Relaxed structures from a DFT study of As on B's site next to a vacancy of B in BAs (F-43m)

They can include metastable forms and reference structures, such as a clean host or a free molecule. Learned potentials proposed many of the starting structures, and made any amorphous part.

A periodic cell (As129B126, net moment 1 μB), relaxed in r2SCAN:
255
Lattice="-9.5691 9.5691 9.5691 9.5691 -9.5691 9.5691 9.5691 9.5691 -9.5691" pbc="T T T"
As 8.2 8.244 -8.2
B 7.116 9.584 -7.116
As 5.983 13.151 -5.983
As 5.941 8.369 -5.942
B 4.784 4.793 -4.785
B 7.175 7.176 -4.775
B 4.761 9.571 -4.761
B 4.791 14.342 -4.791
As 3.592 3.6 -3.593
As 8.367 3.578 -3.58
As 5.981 5.982 -3.583
As 10.764 5.979 -3.587
As 3.575 8.374 -3.575
As 8.375 8.372 -3.583
As 5.98 10.761 -3.583
As 3.595 13.143 -3.596
B 4.785 2.413 -2.382
B 9.566 2.387 -2.389
B 2.396 4.796 -2.397
B 7.184 4.793 -2.388
B 11.96 4.785 -2.392
B 4.785 7.182 -2.389
B 9.575 7.179 -2.39
B 2.384 9.57 -2.384
B 7.18 9.568 -2.389
B 4.788 11.955 -2.39
B 2.402 14.332 -2.402
As 1.194 3.614 -1.195
As 5.987 3.602 -1.199
As 10.763 3.587 -1.198
As 3.59 5.989 -1.195
As 8.379 5.986 -1.195
As 1.19 8.376 -1.191
As 5.984 8.375 -1.193
As 3.589 10.763 -1.193
As 1.199 13.15 -1.2
As 3.628 15.506 -1.209
As 0.065 19.015 -0.065
B 2.443 2.446 -0.018
B 7.174 2.396 -0.006
B 11.959 2.386 -0.008
B 0 4.802 -0.001
B 4.799 4.803 -0.002
B 9.571 4.786 0
B 14.341 4.795 0.002
B 2.393 7.183 0.002
B 7.185 7.183 0.002
B -0.005 9.569 0.005
B 4.787 9.57 0.003
B 2.391 11.957 0.002
B 0.002 14.346 -0.002
B 4.801 14.327 0.001
As 5.972 1.198 1.178
As 10.762 1.191 1.188
As 15.534 1.196 1.197
As -1.195 3.604 1.194
As 3.61 3.626 1.206
As 8.373 3.588 1.193
As 13.152 3.579 1.185
As 1.197 5.992 1.201
As 5.99 5.991 1.198
As 10.767 5.979 1.197
As -1.202 8.376 1.201
As 3.59 8.376 1.199
As 8.38 8.374 1.201
As 1.193 10.764 1.197
As 5.986 10.765 1.199
As -1.197 13.154 1.196
As 3.589 13.153 1.196
As 1.203 15.556 1.164
As 1.324 1.33 1.312
B 14.344 -2.393 2.393
B 2.429 -0.012 2.413
B 7.172 0.003 2.384
B 11.958 -0.001 2.388
B -0.01 2.425 2.424
B 4.791 2.397 2.387
B 9.567 2.385 2.383
B 14.348 2.392 2.392
B -2.395 4.787 2.394
B 2.398 4.804 2.401
B 7.181 4.787 2.391
B 11.964 4.766 2.377
B -0.001 7.181 2.394
B 4.79 7.182 2.394
B 9.577 7.179 2.398
B -2.4 9.564 2.399
B 2.389 9.569 2.391
B 7.185 9.572 2.396
B -0.004 11.958 2.395
B 4.784 11.959 2.393
B -2.397 14.341 2.396
B 2.388 14.359 2.385
B 0.006 16.706 2.425
As 8.371 -3.578 3.579
As 13.151 -3.587 3.588
As 1.196 -1.197 3.593
As 5.979 -1.194 3.58
As 10.761 -1.194 3.585
As -1.197 1.196 3.604
As 3.613 1.201 3.605
As 8.37 1.196 3.583
As 13.151 1.192 3.588
As 1.204 3.614 3.611
As 5.986 3.591 3.588
As 10.765 3.573 3.574
As -1.196 5.985 3.589
As 3.594 5.992 3.596
As 8.38 5.979 3.588
As 13.162 5.954 3.565
As -3.603 8.372 3.602
As 1.194 8.376 3.591
As 5.989 8.376 3.589
As -1.203 10.763 3.592
As 3.584 10.765 3.584
As -3.595 13.15 3.595
As 1.194 13.157 3.585
As -1.2 15.52 3.614
B 9.571 -4.766 4.77
B 2.395 -2.396 4.784
B 7.174 -2.387 4.779
B 11.958 -2.387 4.784
B 0.004 -0.001 4.791
B 4.796 -0.003 4.793
B 9.566 0.001 4.781
B -2.393 2.392 4.79
B 2.398 2.394 4.79
B 7.176 2.39 4.785
B 11.959 2.386 4.78
B -0.003 4.795 4.797
B 4.789 4.788 4.786
B 9.568 4.758 4.767
B 11.99 7.13 4.758
B -2.393 7.172 4.784
B 2.391 7.181 4.788
B 7.188 7.181 4.788
B -4.815 9.543 4.814
B -0.004 9.569 4.786
B 4.776 9.566 4.773
B -2.403 11.951 4.793
B 2.39 11.961 4.781
B 0 14.335 4.8
As 10.778 5.937 5.941
As 8.363 -5.943 5.959
As 5.972 -3.577 5.975
As 10.763 -3.58 5.979
As 3.588 -1.195 5.981
As 8.37 -1.193 5.978
As 1.203 1.195 5.985
As 5.985 1.195 5.985
As 10.762 1.194 5.98
As -1.186 3.579 5.986
As 3.594 3.592 5.985
As 8.373 3.583 5.98
As -3.566 5.954 5.975
As 1.196 5.987 5.987
As 5.99 5.984 5.982
As -6.011 8.305 6.01
As -1.202 8.373 5.98
As 3.587 8.374 5.98
As 8.407 8.371 5.978
As -3.609 10.76 5.989
As 1.193 10.766 5.978
As 5.964 10.77 5.956
As 3.584 13.161 5.975
B 9.587 -7.123 7.126
B -4.759 7.13 7.148
B 7.155 9.557 7.14
B 7.168 -4.766 7.171
B 4.78 -2.388 7.177
B 9.567 -2.386 7.175
B 2.397 0 7.179
B 7.177 0 7.18
B 0.008 2.386 7.178
B 4.788 2.392 7.179
B 9.567 2.388 7.177
B -2.377 4.766 7.174
B 2.391 4.785 7.177
B 7.184 4.79 7.181
B -0.004 7.18 7.177
B 4.784 7.174 7.174
B 9.624 7.15 7.15
B -2.401 9.567 7.175
B 2.39 9.569 7.172
B 4.779 11.963 7.17
As -7.992 8.346 7.992
As 8.257 -8.239 8.245
As -6.014 10.795 8.324
As 5.958 -5.955 8.365
As 3.582 -3.582 8.373
As 8.368 -3.577 8.371
As 1.2 -1.194 8.376
As 5.978 -1.193 8.375
As -1.189 1.191 8.376
As 3.59 1.197 8.376
As 8.371 1.195 8.376
As -3.574 3.573 8.372
As 1.198 3.587 8.375
As 5.984 3.588 8.374
As -1.198 5.979 8.37
As 3.586 5.979 8.373
As 8.405 5.986 8.365
As -3.603 8.365 8.356
As 1.193 8.375 8.369
As 5.976 8.372 8.372
As -1.202 10.761 8.371
As 3.584 10.764 8.365
B -7.151 7.15 9.514
B -4.805 9.583 9.533
B 7.145 -7.144 9.579
B 2.391 -2.39 9.572
B 7.174 -2.388 9.57
B 0.005 -0.001 9.573
B 4.783 0 9.573
B -2.384 2.385 9.57
B 2.389 2.387 9.572
B 7.174 2.389 9.573
B 0 4.786 9.567
B 4.768 4.766 9.568
B 7.143 7.137 9.563
B -2.399 7.179 9.56
B 2.389 7.179 9.563
B -0.004 9.568 9.564
B 4.778 9.568 9.565
As -5.979 8.371 10.731
As 5.98 -3.584 10.764
As 3.588 -1.196 10.77
As 1.198 1.192 10.771
As 5.977 1.194 10.772
As -1.193 3.588 10.765
As 3.579 3.578 10.771
As -3.589 5.979 10.758
As 1.194 5.986 10.759
As 5.954 5.951 10.769
As -1.202 8.374 10.757
As 3.583 8.372 10.762
B -4.788 7.181 11.95
B 4.785 -2.397 11.962
B 2.394 -0.002 11.97
B 0.005 2.396 11.964
B 4.776 2.382 11.972
B -2.391 4.787 11.957
B 2.388 4.793 11.954
B -0.003 7.183 11.953
As -5.982 5.984 13.148
As 1.213 -1.205 13.172
As -1.178 1.198 13.166
As 3.579 1.19 13.178
As -3.589 3.591 13.152
As 1.198 3.602 13.151
B -2.387 2.397 14.346
B -4.786 4.788 14.348
B 0.036 0.014 14.374
B 2.382 2.413 14.353
As 1.244 1.226 15.582

A periodic cell (As129B126, charge -1), relaxed in r2SCAN:
255
Lattice="-9.5691 9.5691 9.5691 9.5691 -9.5691 9.5691 9.5691 9.5691 -9.5691" pbc="T T T"
As 8.373 7.955 -7.955
B 7.168 9.504 -7.141
As 8.301 6.019 -6.019
As 13.139 5.987 -5.986
As 10.725 8.339 -6.001
As 8.378 10.733 -5.964
As 5.985 13.148 -5.981
As 5.94 8.363 -5.938
B 4.778 4.778 -4.778
B 9.547 4.824 -4.823
B 7.137 7.155 -4.756
B 7.183 11.953 -4.786
B 4.788 14.347 -4.787
As 8.374 3.608 -3.608
As 13.146 3.598 -3.597
As 5.959 5.979 -3.565
As 10.76 5.999 -3.613
As 3.574 8.371 -3.574
As 8.371 8.37 -3.598
As 5.98 10.759 -3.586
As 3.591 13.15 -3.591
B 4.784 2.392 -2.391
B 9.563 2.401 -2.401
B 14.339 2.398 -2.398
B 2.391 4.79 -2.392
B 7.173 4.784 -2.392
B 11.947 4.796 -2.405
B 4.768 7.173 -2.377
B 9.565 7.178 -2.4
B 2.385 9.566 -2.386
B 7.18 9.562 -2.394
B 4.787 11.955 -2.392
B 2.397 14.338 -2.392
As 1.326 17.808 -1.304
As 3.598 1.191 -1.191
As 8.372 1.202 -1.202
As 13.158 1.194 -1.194
As 1.195 3.603 -1.196
As 5.983 3.588 -1.195
As 10.763 3.592 -1.203
As 15.521 3.612 -1.199
As 3.58 5.986 -1.186
As 8.373 5.981 -1.2
As 1.19 8.375 -1.189
As 5.979 8.371 -1.195
As 10.761 8.373 -1.201
As 3.588 10.761 -1.194
B 4.785 -0.01 0.01
B 9.567 0.005 -0.004
B 14.355 -0.005 0.005
B 2.419 2.421 -0.006
B 7.176 2.391 0.002
B 11.959 2.393 -0.004
B 16.709 2.423 0.005
B -0.003 4.791 0.003
B 4.793 4.795 -0.001
B 9.567 4.784 -0.003
B 14.334 4.8 0
B 2.385 7.178 0.008
B 7.179 7.176 -0.002
B 11.955 7.18 -0.002
B -0.002 9.571 0.004
B 4.786 9.565 0
B 9.567 9.565 -0.002
B 2.397 11.958 -0.002
B 7.181 11.954 0
B 0.04 14.338 0
B 4.798 14.336 0
B 2.427 16.667 0.021
As 19.007 -0.083 0.084
As 3.584 -1.204 1.205
As 8.371 -1.191 1.191
As 13.155 -1.201 1.201
As 5.982 1.197 1.2
As 10.764 1.196 1.193
As 15.568 1.157 1.211
As -1.196 3.592 1.198
As 3.611 3.609 1.206
As 8.373 3.589 1.195
As 13.159 3.582 1.196
As 1.194 5.984 1.204
As 5.986 5.986 1.197
As 10.766 5.977 1.194
As -1.194 8.375 1.201
As 3.585 8.375 1.199
As 8.375 8.368 1.194
As 1.192 10.77 1.196
As 5.985 10.758 1.196
As -1.198 13.168 1.199
As 3.594 13.151 1.199
As 1.156 15.57 1.23
As 1.326 1.305 1.33
B 4.783 -2.397 2.397
B 9.568 -2.384 2.384
B 14.339 -2.403 2.403
B 7.176 -0.001 2.394
B 11.959 0 2.391
B -0.013 2.413 2.432
B 4.8 2.402 2.405
B 9.568 2.389 2.389
B 14.364 2.381 2.388
B -2.396 4.784 2.394
B 2.392 4.79 2.4
B 7.181 4.788 2.393
B 11.961 4.779 2.39
B 0 7.179 2.398
B 4.783 7.177 2.393
B 9.569 7.171 2.391
B -2.39 9.571 2.393
B 2.385 9.572 2.389
B 7.179 9.562 2.389
B -0.004 11.969 2.392
B 4.79 11.952 2.382
B 2.395 14.356 2.353
B 2.427 -0.021 2.471
As 8.37 -3.574 3.575
As 13.146 -3.595 3.596
As 5.979 -1.196 3.59
As 10.763 -1.197 3.586
As 3.617 1.205 3.611
As 8.373 1.195 3.589
As 13.155 1.194 3.589
As 1.2 3.604 3.616
As 5.991 3.596 3.594
As 10.764 3.582 3.584
As -1.195 5.981 3.589
As 3.591 5.984 3.595
As 8.374 5.98 3.588
As 13.16 5.974 3.585
As -3.583 8.372 3.583
As 1.197 8.376 3.593
As 5.978 8.374 3.587
As 10.763 8.366 3.585
As -1.196 10.77 3.589
As 3.577 10.772 3.579
As 8.369 10.764 3.584
As 1.191 13.182 3.57
As 5.973 13.161 3.581
B 4.776 -4.776 4.776
B 9.568 -4.761 4.761
B 2.395 -2.353 4.782
B 7.176 -2.389 4.784
B 11.956 -2.392 4.788
B 0.04 0 4.801
B 4.798 0 4.802
B 9.569 -0.005 4.781
B 14.328 0 4.803
B 2.397 2.392 4.8
B 7.181 2.393 4.789
B 11.96 2.389 4.781
B -0.004 4.794 4.798
B 4.788 4.788 4.791
B 9.565 4.772 4.776
B -2.388 7.176 4.781
B 2.392 7.179 4.791
B 7.173 7.175 4.785
B 11.961 7.17 4.779
B -0.002 9.572 4.786
B 4.765 9.57 4.77
B 9.566 9.566 4.779
B -2.396 11.962 4.786
B 2.378 11.975 4.773
B 7.17 11.965 4.774
As 8.366 -5.941 5.941
As 13.153 -5.983 5.983
As 5.973 -3.581 5.978
As 10.76 -3.583 5.98
As 3.594 -1.199 5.988
As 8.371 -1.195 5.981
As 1.193 1.201 5.997
As 5.987 1.196 5.989
As 10.763 1.187 5.976
As -1.194 3.583 5.986
As 3.591 3.591 5.989
As 8.375 3.583 5.986
As -3.578 5.976 5.973
As 1.195 5.986 5.988
As 5.985 5.981 5.99
As 10.769 5.954 5.965
As -5.958 8.364 5.961
As -1.196 8.374 5.981
As 3.59 8.374 5.987
As 8.373 8.371 5.978
As -3.586 10.764 5.981
As 1.194 10.773 5.977
As 5.951 10.768 5.957
B 9.582 -7.115 7.116
B -7.15 9.575 7.149
B 7.14 9.564 7.147
B 7.17 -4.774 7.173
B 4.79 -2.382 7.186
B 9.566 -2.39 7.179
B 2.397 0.002 7.181
B 7.181 0.001 7.184
B 0.008 2.401 7.19
B 4.787 2.392 7.183
B 9.577 2.379 7.169
B -2.388 4.78 7.177
B 2.391 4.788 7.181
B 7.183 4.786 7.186
B 9.556 7.137 7.156
B -4.769 7.165 7.168
B -0.002 7.18 7.18
B 4.795 7.182 7.188
B -2.394 9.568 7.179
B 2.39 9.573 7.176
As 8.253 -8.205 8.205
As 3.577 -3.579 8.366
As 8.369 -3.584 8.375
As 5.985 -1.196 8.38
As -1.195 1.194 8.372
As 3.588 1.194 8.377
As 8.374 1.197 8.376
As -3.582 3.58 8.373
As 1.194 3.594 8.382
As 5.98 3.587 8.379
As 10.762 3.572 8.368
As -5.952 5.959 8.364
As -1.196 5.98 8.374
As 3.585 5.981 8.375
As 8.378 5.964 8.405
As -3.587 8.369 8.373
As 1.195 8.376 8.373
As 5.999 8.359 8.413
B 7.179 -2.389 9.577
B 4.786 0 9.573
B 2.385 2.386 9.572
B 7.18 2.394 9.577
B 0 4.789 9.574
B 4.758 4.767 9.57
B 7.168 7.142 9.635
B -2.393 7.175 9.57
B 2.39 7.179 9.57
As 5.978 -3.587 10.765
As 3.585 -1.198 10.764
As 1.19 1.19 10.764
As 5.979 1.196 10.767
As -1.198 3.588 10.764
As 3.574 3.574 10.767
As 5.94 5.938 10.775
As -3.59 5.979 10.765
As 1.193 5.984 10.766
B 4.783 -2.392 11.961
B 2.385 -0.008 11.961
B -0.003 2.39 11.959
B 4.768 2.377 11.965
B -2.393 4.786 11.958
B 2.386 4.782 11.961
B 7.137 4.757 11.984
As 3.58 1.186 13.153
As 1.191 3.589 13.153
As 5.959 3.566 13.16
B 4.793 0.001 14.343
B 2.391 2.392 14.349
As 1.195 1.197 15.536
